Calculated properties

a-Ta<sub>0.81</sub>Pb<sub>0.19</sub>O<sub>2.215</sub> by r2SCAN+rVV10 (remark: a learned potential made the glass) => density 7.731 g/cm³, Young's modulus 68.043 GPa, mean coordination of the cations 5.695, mean bond length 2.087 Å, formation energy -2.837 eV/atom
amorphous Ge28S52Se20 by r2SCAN+rVV10 (remark: a learned potential made the glass) => electronic dielectric constant 4.87, static dielectric constant 6.38
a-Hf<sub>0.58</sub>Sr<sub>0.31</sub>Ta<sub>0.11</sub>O<sub>1.745</sub> by r2SCAN+rVV10 (remark: a learned potential made the glass; this method failed its lab check; its conductivities tend to be low) => Allen-Feldman thermal conductivity (600 K) 0.814 W/(m K)
a-Hf<sub>0.88</sub>Ta<sub>0.12</sub>O<sub>2.06</sub> by r2SCAN with HSE06's shift (remark: a learned potential made the glass) => calculated Tauc gap 5.011 eV, refractive index at 633 nm 2.108
a-Ta<sub>0.72</sub>Hf<sub>0.22</sub>Zr<sub>0.06</sub>O<sub>2.36</sub> by r2SCAN+rVV10 (remark: a learned potential made the glass) => density 7.668 g/cm³, Young's modulus 99.402 GPa, mean coordination of the cations 5.831, mean bond length 2.007 Å, formation energy -3.187 eV/atom
a-As<sub>0.35</sub>Se<sub>0.65</sub> by r2SCAN+rVV10 (remark: a learned potential made the glass; this method failed its lab check; its conductivities tend to be low) => Allen-Feldman thermal conductivity (600 K) 0.158 W/(m K)
a-Al–Hf–O (25 at.% Al, 12.5 at.% Hf and 62.5 at.% O), N interstitial by hybrid DFT (HSE06) (remark: this method failed its lab check; a learned potential made the glass) => standard deviation over sites of the transition level above valence band (0/-3) 0.25 eV
a-Si<sub>0.51</sub>Al<sub>0.38</sub>P<sub>0.11</sub>O<sub>1.865</sub> by r2SCAN+rVV10 (remark: a learned potential made the glass) => harmonic heat capacity (100 K) 0.257 J/(g K), harmonic heat capacity (150 K) 0.414 J/(g K), harmonic heat capacity (200 K) 0.547 J/(g K), harmonic heat capacity (250 K) 0.659 J/(g K), harmonic heat capacity (300 K) 0.751 J/(g K), harmonic heat capacity (400 K) 0.889 J/(g K)
a-B<sub>0.73</sub>N<sub>0.27</sub> (ρ = 2.450 g/cm³) by r2SCAN+rVV10 (remark: a learned potential made the glass; this method failed its lab check; its conductivities tend to be low) => Allen-Feldman thermal conductivity (600 K) 2.43 W/(m K)
amorphous W80La20 by DFT (r2SCAN) (remark: a learned potential made the glass; the alloy has partly unmixed; this method failed its lab check) => total thermal conductivity (100 K) 1.95 W/(m K), total thermal conductivity (150 K) 2.80 W/(m K), total thermal conductivity (200 K) 3.65 W/(m K), total thermal conductivity (250 K) 4.48 W/(m K), total thermal conductivity (400 K) 6.97 W/(m K), total thermal conductivity (500 K) 8.64 W/(m K)
amorphous Si54Ge22Ti16B8 oxide by r2SCAN+rVV10 (remark: a learned potential made the glass; the cells have voids) => harmonic heat capacity (100 K) 0.257 J/(g K), harmonic heat capacity (150 K) 0.386 J/(g K), harmonic heat capacity (200 K) 0.492 J/(g K), harmonic heat capacity (250 K) 0.580 J/(g K), harmonic heat capacity (300 K) 0.653 J/(g K), harmonic heat capacity (400 K) 0.763 J/(g K)
a-AlSiO<sub>x</sub>N<sub>y</sub> (Al:Si = 52:48, O:N = 87:13) by hybrid DFT (HSE06) (remark: a learned potential made the glass) => calculated gap with tail states 4.689 eV